- amorphous InGaZnO4 (cooled at 3 K/ps), H atom (neighbours In at 1.95 Å (which has 5 O), In at 2.02 Å (6 O); nearest O at 2.57 and 2.63 Å) at an O vacancy holding one H (charge +1; as H on metal; the missing O was bonded to 3 In and 1 Zn; nearest metals In at 2.1 Å, In at 2.1 Å, In at 2.5 Å, Zn at 2.7 Å and Ga at 3.1 Å): HSE06 on r²SCAN geometries (remark: such values missed their lab check, which had only other elements; a learned potential made the glass) quadrupole coupling C_Q of ²H 0.051 MHz, field-gradient asymmetry η 0.10
- In-Ga-Zn oxide (amorphous, 4:2:3 metal atomic ratio), H atom (of a hydroxyl; nearest O at 0.973 and 2.06 Å; its O has Zn at 2.02 Å (which has 5 O), Zn at 2.03 Å (4 O), In at 2.45 Å (6 O)) at interstitial H (charge +1; as a hydroxyl; nearest metals Zn at 2.4 Å, In at 2.5 Å, Zn at 2.5 Å, In at 2.6 Å and In at 2.6 Å): r2SCAN (remark: such values missed their lab check, which had only other elements; a learned potential made the glass) quadrupole coupling C_Q of ²H 0.273 MHz, field-gradient asymmetry η 0.04
- amorphous In-Ga-Zn oxide (In:Ga:Zn = 1:3:6), H atom (of a hydroxyl; nearest O at 0.966 and 2.34 Å; its O has Ga at 1.93 Å (which has 5 O), Zn at 1.93 Å (4 O)) at interstitial H (charge -1; as a hydroxyl; nearest metals Zn at 2.4 Å, Ga at 2.4 Å, Zn at 2.6 Å, Ga at 2.9 Å and Zn at 3.2 Å): HSE06 on r²SCAN geometries (remark: such values missed their lab check, which had only other elements; a learned potential made the glass; it may ionize in a larger cell; metals trap two of the electrons, and in HSE06 such forms are almost never as stable as charge +1) quadrupole coupling C_Q of ²H 0.298 MHz, field-gradient asymmetry η 0.08
- amorphous In-Ga-Zn oxide (In:Ga:Zn = 2:1:2), H atom (of a hydroxyl; nearest O at 1.004 and 1.65 Å; its O has Zn at 1.96 Å (which has 3 O), Ga at 1.96 Å (5 O), Zn at 2.24 Å (5 O)) at interstitial H (charge -1; as a hydroxyl; nearest metals Ga at 2.4 Å, Zn at 2.4 Å, Zn at 2.6 Å, Zn at 2.7 Å and Zn at 2.9 Å): LAK on r²SCAN geometries (remark: such values missed their lab check, which had only other elements; a learned potential made the glass; metals trap two of the electrons, and in HSE06 such forms are almost never as stable as charge +1; includes a lasting rearrangement of the glass) quadrupole coupling C_Q of ²H 0.180 MHz, field-gradient asymmetry η 0.09